Calculated properties

PBEsol on rescaled r2SCAN geometries predicts that a S_i center in Ru2Al3 (space group I4/mmm) (energetically preferred site, S with 2 Al and 4 Ru neighbors, H2S as the S source, H2 released) (remark: not checked against measurements) has an energy of solution ΔE_sol (ZPE not included) of 2.12 eV and a solution energy with zero-point vibrational energy (ZPVE) evaluated at the r2SCAN level of 2.07 eV.
PBEsol on r2SCAN geometries gives an Y_Al center in PtAl2 (space group Fm-3m) (chemical potentials bounded by the elemental phases or spontaneous vacancy formation, competing compounds not considered) (remark: not checked against measurements; may not be converged with the cell's size) an Y impurity formation energy in the Pt-rich limit, referenced to bulk Y of -0.78 eV and an Y impurity formation energy in the Al-rich limit, referenced to bulk Y of 0.52 eV.
optB86b-vdW on r2SCAN geometries predicts that a Ta_Si center in RhSi (space group Pnma) (remark: not checked against measurements) has a dissolution energy of Ta with elemental bulk Ta and Si as reference states of 2.07 eV.
PBEsol on r2SCAN geometries gives Bi on Ta's site in Ta2N (space group P-31m) (remark: not checked against measurements) a dissolution energy of Bi with elemental bulk Bi and Ta as reference states of 5.33 eV.